DFT results

amorphous In-Ga-O with In:Ga = 3:1, O atom (bonded to 2 In and 1 Ga; 3.97 Å from the defect) at interstitial H (charge -1; as H on metal; nearest metals In at 1.8 Å, In at 2.1 Å, In at 3.1 Å, In at 3.5 Å and In at 3.7 Å) by LAK on r2SCAN geometries (remark: such values missed their lab check; a learned potential made the glass; usually not the lowest form at this charge) -> ¹⁷O quadrupole coupling C_Q (eQV_zz/h) 5.61 MHz
bare (110) face of tungsten, (cyclopentadienyl)tris(dimethylamido)hafnium adsorbed on a full inhibitor layer of aniline (bound by aniline → C6H6N* + ½ H2; 2.0 per nm²), lateral cell area: 1.48 nm² by r2SCAN+rVV10 (remark: not checked against measurements; its electronic state is in doubt) -> energy change on adsorption of the intact molecule (negative if bound) -1.12 eV
N in place of O at the head-to-tail 90° domain wall on (011) in polar orthorhombic (Pca21) HfO2, a twin that exchanges b and c, by the operation (a,c,b), charge -1, defect at (0.25, 0.75, 0.75) of the non-polar parent's cell, 3-fold O site, one defect per 74 Å² of wall by r2SCAN+rVV10 (remark: not checked against measurements; the periodic cell distorts the wall's potential step; the wall slides freely from some places; uncorrected for its images' field, which can attract the wall) -> E$_b$ to the domain wall (positive if attractive) 0.130 eV
gas-phase DEA channel SiH(NSi$_2$H$_6$) + e⁻ → SiH + NSi$_2$H$_6$⁻ by r2SCAN-D4//ωB97X-D3(BJ) (remark: not checked against measurements) -> thermochemical threshold at 0 K 1.53 eV
substitutional N at the O site in a-InGaZnO with In:Ga:Zn = 5:1:6, original local environment of the O site: 2 In at 2.03 and 2.09 Å, 2 Zn at 2.05 and 2.44 Å by HISS (remark: a learned potential made the glass; not checked against measurements, and a related check on crystals missed; one site in one model) -> V_O filling energy per ½N$_2$ (charge 0 vacant, -1 occupied, ε$_F$ at the CBM, negative if energy is released) 1.41 eV, V_O filling energy per ½N$_2$ (charge +2 vacant, -1 occupied, ε$_F$ at the CBM, negative if energy is released) 0.67 eV
CNH2 adsorbed on Si-terminated IrSi(011) (axes b < a < c) by RPBE//rev-vdW-DF2 (remark: the same calculation in rev-vdW-DF2 missed its lab check) -> formation energy relative to CH$_4$(g), NH$_3$(g) and H$_2$(g) 2.00 eV
monoclinic As2Se3 (space group P21/c), interstitial B by DD-RSH-CAM (remark: a charge may not be stable; a lower state may be missing; this method missed its lab check) -> most positive thermodynamically stable charge state 3 e
nitrided SiO$_2$ film on a 4H-SiC(11-20) substrate, Si atom (bonded to 1 N at 1.78 Å and 2 C at 1.91 to 1.94 Å; 0.0 Å from the defect's centre; 0.7 Å into the 4H-SiC from the interface) at a Si dangling bond (backed by two C and one N) (charge 0; spin moment 1 μB; 0.7 Å into the 4H-SiC from the interface) in a stack by HSE06 (remark: one small model of the interface) -> IAO-derived net atomic charge q(Si) in the ground state 0.86 e
Cr(C$_2$H$_4$NO$_2$)(H$_2$O)$_4$²⁺ (aq), octahedral, quartet, ligand bound by 1 amine N and 1 carboxyl O; ligand, in any protonation state: glycinate by B3LYP-D4/C-PCM with no outer waters -> d(O–H) of the most positively charged hydrogen 0.974 angstrom, E$_{ZPE}$ 453.0 kJ mol⁻¹, coordination number of chromium 6
*CCHCHC(O)CHC + *O → *CCHC(O)CHCC + *OH on Mo(110) by r2SCAN+rVV10//rev-vdW-DF2 (remark: not checked against measurements) -> reaction energy with each species adsorbed separately 1.02 eV
gaseous 2,4-dimethyl-1,3-pentadiene (Hdmpd), C atom (bonded to 3 H and C; the higher in binding energy of 2 such), isolated molecule by RPBE ΔSCF on r2SCAN+rVV10 geometries -> C 1s binding energy (referenced to the vacuum level, calibrated to one measured line) 290.43 eV, E$_B$(C 1s) − E$_B$(C 1s of C bonded to 4 H in gas-phase CH$_4$) -0.41 eV
model 2 of the GeO$_2$/Ge(001) interface, Ge atom (bonded to 1 O at 1.83 Å and 3 Ge at 2.46 to 2.64 Å; 2.6 Å from the defect's centre; 0.5 Å into the Ge from the interface) at a Ge dangling bond (backed by two O and one Ge) (charge -1; 1.5 Å into the amorphous GeO2 from the interface) in a stack by PBEsol ΔSCF on HSE06 geometries (remark: atoms' shifts narrowly missed their lab check; one small model of the interface) -> Ge 2p chemical shift relative to the same atom in the absence of the defect -0.78 eV, initial-state part of the defect-induced Ge 2p BE shift (same atom, with vs. without the defect) -0.73 eV, final-state relaxation contribution to the Ge 2p BE shift vs. the same atom with no defect -0.05 eV